{"formula": "HfSe₂", "case": "nanosheet", "xc": "r2SCAN+rVV10", "electron affinity χ [eV]": 5.0}
{"formula": "zinc-blende CdSe(110)", "case": "10.8 Å thick layer", "xc": "GGA-PBEsol", "electron affinity χ [eV]": 4.5, "measured": "CdSe (P63mc): electron affinity 4.95 eV (approximate value)"}
{"formula": "ordered GaTe₀.₅Se₀.₅", "sg": "P3m1", "case": "nanosheet, 1L", "xc": "DFT-LDA", "remark": "doubtful", "electron affinity χ [eV]": 4.4}
{"formula": "CuLaOSe(100)", "sg": "P4/nmm", "case": "4.1 Å thick layer", "xc": "rVV10", "electron affinity χ [eV]": 3.2}